Q: What does r2SCAN+rVV10 give for H2Mg3O12Si4 (space group P-1, No. 2)?
A: The elastic modulus c45 is -12.6 GPa, the elastic modulus c46 is 0.1 GPa and the elastic modulus c56 is -0.5 GPa.

Task: estimate the r2SCAN+rVV10 result for CsI4Na2Rb (space group P2/m, No. 10).
Answer: calculated E_g^dir 4.19 eV and calculated SOC-corrected band gap 3.88 eV

Task: estimate the r2SCAN result for F8Fr2Sb (space group C2/m, No. 12).
Answer: mean Bader atomic volume of francium 41.4 Å^3, mean Bader atomic volume of antimony 8.2 Å^3 and mean Bader atomic volume of fluorine 17.5 Å^3

Q: What does r2SCAN give for Ag5AlGa (space group Cmcm, No. 63)?
A: The width of the hyperbolic frequency range is 0.00 eV and the average interband contribution to Im(ε) in the 800–2500 nm range is 48.

Q: What does r2SCAN give for thorium selenite (space group P21/c, No. 14)?
A: The bulk/shear modulus ratio is 1.71, the speed of sound (longitudinal) is 3.60 km/s, the transverse speed of sound is 2.07 km/s, the average sound velocity is 2.30 km/s, the T_Debye is 274 K and the amorphous limit of the lattice thermal conductivity is 0.69 W/(m·K).

Q: What does r2SCAN give for GaNi3Y4 (space group Pmm2, No. 25)?
A: The zz component of the Ga electric-field-gradient tensor in its principal axis system is 6.51 ×10²¹ V/m², the asymmetry parameter of the electric field gradient at Ga is 0.20, the magnitude of e²qQ/h at the Ga site is 26.9 MHz and the frequency of the uppermost Ga NQR line is 13.5 MHz.

Q: What does r2SCAN give for Na3MnH7 (space group Fmm2)?
A: The energy above the convex hull is 22 meV atom⁻¹, the cohesive energy is 2.25 eV per atom and the volumetric mass density is 2.06 g/cc.

Task: estimate the r2SCAN result for full-Heusler Cu2InMn.
Answer: CIELAB lightness L* 71, CIE a* 25, CIE b* 7 and C*_ab 26

Q: What does r2SCAN+rVV10 give for (H3O)Ga(H5O2)F5·2H2O (space group Pc, No. 7)?
A: The V/N is 8 Å³/atom.

Q: What does r2SCAN+U give for CrO6ScTe (space group P-31c, No. 163)?
A: The mean Cr spin magnetic moment including the spin polarization it induces is 3 Bohr magnetons.

Task: estimate the r2SCAN result for Ag2Ba3Pt7 (space group R-3m, No. 166).
Answer: ħω_p (intraband, unscreened) 2.79 eV, lowest bare plasma energy over all polarisations 2.05 eV, energy of the lowest-lying plasmon 11.27 eV, −ε_1/ε_2 at 633 nm 0.02, solar absorptivity of the opaque material 46 % and daylight transmittance of a 10 nm film 21 %

Q: What does HSE06 give for BHNa2O3 (space group Pnma, No. 62)?
A: The calculated E_g^dir is 5.73 eV and the calculated SOC-corrected band gap is 5.73 eV.